DFT results

orthorhombic Ag1 Li2 Na2 Rb3 Te4 (space group #42) / PBEsol / electron effective mass: 0.23 electron masses
SrHgSn2 (space group Cmcm) / PET-MAD-S 1.6 (machine-learned potential) (remark: without LO-TO splitting) / highest zone-center phonon: 166 cm⁻¹
Ca2Cu2CoO2S2 (space group I4/mmm) / MACE-MPA-0 (machine-learned potential) (remark: doubtful: it relaxed to a cell whose proportions differ from the given one's by over 8%) / bulk modulus: 82 GPa
trigonal C1 Ge2 Si1 (space group #156) / HSE06 / calculated band gap: 0.00 eV